DFT results

When Ag2SiTeS2 (space group Imm2) is calculated with HSE06, the calculated electronic band gap is 1.7 eV. We ran HSE06+D3 on ordered In0.875Al0.125Sb (space group No. 216) and found that its calculated electronic band gap is 0.8 eV.